Ti5Si3 on a F-terminated diamond(001) substrate by DFT (r2SCAN) → interface energy -1.63 J/m²
Re(0001) on SrO-ended SrTiO3(001) (cubic perovskite structure) by r2SCAN+rVV10 with HSE06 band edges (remark: the interface didn't stay intact) → electron barrier 0.25 eV
cubic Nb3Ge(100) on tetragonal MgSiAs2(001) by r2SCAN+rVV10 (remark: this method failed a lab check: work of separation) → work of separation 3.02 J/m²
ErAu on a Ge(111) substrate by r2SCAN with HSE06 band edges (remark: this method failed its lab check; 4f levels left out) → electron barrier 0.39 eV, hole barrier 0.26 eV
Pt(111)/zabuyelite-type Li2CO3(001) interface by r2SCAN+rVV10 with HSE06 band edges → electron barrier 4.98 eV
largely disordered Be3W on top of a-ZrO2 by DFT (r2SCAN) (remark: a learned potential made the glass) → work function of the parted electrode 4.289 eV, unrelaxed work of separation 3.529 J/m²
Pt(001)/Ga2O3(11−20) (corundum type) interface by r2SCAN+rVV10 with HSE06 band edges → electron barrier 1.23 eV; vs expt.: Pt on Ga2O3 (β): Schottky barrier for electrons = 1.01 eV (3e+17 carriers per cm³, n-type, ideality factor 1.07, I-V)
Mn in place of Al or Ga at the interface of Al0.5Ga0.5As on GaAs(001), 1.56×10¹⁴ per cm² by DFT (r2SCAN) → energy relative to the main interface site (in place of Al, in the interior of Al0.5Ga0.5As) 0.05 eV, energy relative to the main interface site (in place of Ga, in the interior of Al0.5Ga0.5As) 0.04 eV